DFT results

optB88-vdW run on La3Rh9B2Ge [P-3m1, no. 164], neutral B_i center, 30-atom cell finished: density of electronic states g(E) within roughly 0.4 eV on either side of the Fermi level = 0.365 states/eV per atom
HSE06 run on Zr4C3P [P6_3/mmc, no. 194], Sc_Zr center (6-fold site), 1 in 24 finished: density of electronic states g(E) within roughly 0.4 eV on either side of the Fermi level = 0.154 states/eV per atom